Within DFT (PBEsol), monoclinic Ni4AgPdSn8 [C2/m] is found to have a heat of formation of -0.3 eV atom⁻¹.
Within DFT (PBEsol), a (110) film of RuPdGa2 (about 9 Å thick, with Al for the outermost Ga) is found to have an average nearest-neighbor distance ⟨d_NN⟩ of 2.545 Å, a thickness d from the bottommost to the topmost atom of 6.489 Å and a minimum distance d_min from a substitution site to any atom in the rest of the slab of 2.572 Å.
orthorhombic Pb3S2Se(100) [Immm] (thickness t = 4.2 Å) was studied in DFT (r2SCAN), where its specific surface energy equals 0.2 J m-2.
monoclinic Ca4Cd3AuZn8 [Cm] was studied in MACE-MPA-0 (machine-learned potential), where its mean atomic volume equals 21 Å^3/atom.
Within hybrid DFT (HSE06), a nanosheet of Hf2TiS2Se4 is found to have a calculated maximum gap around the Fermi energy of 1.014 eV and a calculated E_LUMO − E_HOMO of 1.014 eV.
Within r²SCAN+rVV10, RhPtAg [P4/nmm] (remark: doubtful: it includes the strain energy of another functional's geometry) is found to have a heat of formation of 0.0 eV atom⁻¹.
In substituting for Ge in Mg2GeO4 [Fd-3m] (1 in 8) was studied in MACE-MPA-0+D3(BJ) (machine-learned potential), where its energy of substitution equals 1.4 eV.
Within mBEEF, tetragonal TaCo5Al4(101) [P4/mmm] (thickness t = 8.2 Å) is found to have a density of states N(E) averaged over approximately E_F ± 0.2 eV of 0.443 states/eV per atom, a DOS spin polarization near E_F of 22.15 % and a maximum local spin moment of 1.731 μB.
Within r²SCAN+rVV10, RbFeS2O8 [P-3] (remark: not the ground state) is found to have a maximum local spin moment of 4.123 μB.
Within DFT (r2SCAN), orthorhombic V3Mo(110) [Cmcm] (thickness t = 9.8 Å) is found to have a density of states N(E) averaged over approximately E_F ± 0.2 eV of 1.313 states/eV per atom.
W at the Zr position (W_{Zr}) (14-fold site) in orthorhombic Zr5Si3 [Fmmm] (sublattice concentration 1/20) was studied in hybrid DFT (HSE06), where its density of states N(E) averaged over approximately E_F ± 0.4 eV equals 0.697 states/eV per atom.
Within r²SCAN+D3(BJ)-ATM, monoclinic Sr2ZnGeN(010) [P21/m] (thickness t = 3.8 Å) is found to have an ionisation energy of 2.4 eV.
tetragonal Sc4RhGa3(110) [P4/mmm] (thickness t = 7.0 Å) was studied in HSEsol (remark: doubtful: it includes the strain energy of another functional's geometry), where its specific surface energy equals 1.5 J m-2.
Within DFT (r2SCAN), a neutral Cu-site vacancy (V_{Cu}) (site 2 of 3) in monoclinic Na8Cu5O10 [Cm] (cell size N_atoms = 46) is found to have a mean outward relaxation of the nearest neighbours around the defect of 0.208 Å and a maximum atomic displacement in the host lattice of 2.220 Å.
Nb4Pd3PtGe4 [Pm] was studied in DFT (PBEsol), where its density of states N(E) averaged over approximately E_F ± 0.4 eV equals 0.606 states/eV per atom, its Hill shear modulus equals 70.31 GPa, its aggregate Young's modulus Y (VRH) equals 189.0 GPa, its frequency of the highest optical mode at Γ in the computed cell equals 275.6 cm^-1, its ΔE_mix vs. Pnma NbPtGe and Pnma NbPdGe equals -3.166 meV atom⁻¹ and its Voigt-Reuss-Hill Poisson ratio ν_VRH equals 0.344.
Within DFT (r2SCAN), TiSe [P-6m2] is found to have a density of states N(E) averaged over approximately E_F ± 0.2 eV of 0.194 states/eV per atom and an average v_F of 2.344 10⁵ m/s.
Within r²SCAN+D3(BJ), rhombohedral Ga2Al2NP3 [R3m] is found to have a heat of formation of -0.6 eV atom⁻¹.
Within DFT (PBEsol), a neutral Nb-site vacancy (V_{Nb}) in tetragonal NbPt3 [I4/mmm] (Pt-rich case, periodic cell with 36 atoms) is found to have an E_f of 0.9 eV.
Within GW (G0W0 from HSE06), orthorhombic Rb4Al3In3 [Imm2] is found to have a calculated band-gap energy of 0.5 eV.
Within DFT (r2SCAN), a (100) film of CaRuP (about 12 Å thick (on the ordered crystal's own axes), with Sr for the outermost Ca) is found to have a WF of 2.6 eV.
Within optB88-vdW, the (10-10) surface of BaCa3Pd [P63/mmc] (7.0 Å film) (remark: doubtful) is found to have a density of states N(E) averaged over approximately E_F ± 0.2 eV of 0.691 states/eV per atom.
Within MACE-MPA-0 (machine-learned potential), monoclinic Cs2PbZn2S4 [C2/m] is found to have a mean atomic volume of 29 Å^3/atom.
Within MACE-MPA-0 (machine-learned potential), Ba3SrTaNbO9 [P3m1] is found to have a heat of formation of -3.1 eV atom⁻¹.
Within PET-OMat-S (machine-learned potential), Bi substituting for Zr in Zr4Nb2C3N3 [C2/m] (1 in 12) is found to have an energy of substitution of 7.3 eV.